With r²SCAN, we obtain for V4InC2As in P-6m2, #187 a ΔEf of -0.53 eV atom⁻¹.
Calculations on BaSrInWO6 in C2/c with r2SCAN+U yield a bulk elastic modulus of 158 GPa.
With r²SCAN, we obtain for neodymium monosilicate in P21/c, #14 a mean Bader charge on neodymium atoms of 2.25 e, a mean Bader charge on silicon atoms of 3.30 e and a mean Bader charge on oxygen atoms of -1.56 e.
With r²SCAN, we obtain for Mg5ZrAu6 intermetallic in Immm, #71 a ΔEf of -0.59 eV atom⁻¹.
Calculations on BaP2TeO8 in R32 with r²SCAN yield a Ba 5p PDOS per atom integrated over occupied states of 6.0, a VBM-referenced center of mass of the occupied Ba 5p partial DOS of -10.75 eV, a P 3p PDOS per atom integrated over occupied states of 1.1, a VBM-referenced center of mass of the occupied P 3p partial DOS of -5.36 eV, a Te 5s PDOS per atom integrated over occupied states of 1.8 and a VBM-referenced center of mass of the occupied Te 5s partial DOS of -8.66 eV.
With r²SCAN, we obtain for Sc3SiSe2 in Immm, #71 a ΔEf of -1.54 eV atom⁻¹.
With r²SCAN, we obtain for Ca2Mg2Pd15 intermetallic in R-3m, #166 a hyperbolic bandwidth of 0.00 eV and an average interband dielectric loss factor ε″ over the 800–2500 nm band of 44.
Calculations on the yttrium tin bismuth selenide Y4SnBiSe2 in P2/m, #10 with r2SCAN+rVV10 yield an elastic modulus c44 of 54.5 GPa, an elastic modulus c55 of 55.3 GPa, an elastic modulus c66 of 45.8 GPa, an elastic modulus c15 of -19.6 GPa, an elastic modulus c25 of 17.8 GPa and an elastic modulus c35 of 4.0 GPa.
Calculations on HfAuZn2 in P4/mmm with r²SCAN yield a R(450 nm) of 42 %, a R(550 nm) of 51 %, a R(633 nm) of 60 % and a R(650 nm) of 62 %.
With r²SCAN, we obtain for BaLaCdNbO6 in P1 an Eg (r2SCAN, no SOC) of 3.64 eV.
With r²SCAN, we obtain for MgNbMn4 intermetallic in F-43m, #216 a real part of the dielectric function at 633 nm of -6.3 and an imaginary permittivity ε″ at 633 nm of 30.
Calculations on the silver vanadium telluride Ag3VTe4 in Pmn21, #31 with r2SCAN+rVV10 yield a me* of 1.80 m0.